First-principles data

GGA-PBE predicts that MgSnF4 (P6_3mc, #186) has a density of 2.75 g/cm³ and a cohesive energy of 4.38 eV/atom.

r²SCAN gives Mo3SI4 (C2/m, #12) a density of 4.87 g/cm³ and a cohesive energy of 3.65 eV/atom.

GGA-PBE gives Li2LaReN4 (I-42m, #121) a density of 6.39 g/cm³, an energy above competing phases of -64 meV/atom and a cohesive energy of 5.37 eV/atom.

GGA-PBE predicts that KLaO2 (R-3m) has a density of 4.59 g/cm³, an energy above competing phases of -104 meV/atom and a cohesive energy of 5.47 eV/atom. Experiment gives KLaO2 (R-3m) a density of 4.72 g/cm³ (α-NaFeO2 type, X-ray density).

r²SCAN gives K2ZnGe3 (P6/mmm, #191) (spin-paired calculation) a density of 3.64 g/cm³, a cohesive energy of 2.67 eV/atom and a states at Fermi level of 0.23 per eV per atom.

r²SCAN gives TlFeO2 (R-3c, #167) a density of 7.60 g/cm³ and a cohesive energy of 4.46 eV/atom.

GGA-PBE predicts that NiAs-type IrSn has a density of 12.96 g/cm³, an energy above competing phases of 0 meV/atom, a cohesive energy of 5.46 eV/atom and a states at Fermi level of 0.42 per eV per atom.

r²SCAN predicts that Sr2HfZrO6 (I4/m, #87) has a density of 6.51 g/cm³, an energy above competing phases of 8 meV/atom and a cohesive energy of 6.88 eV/atom.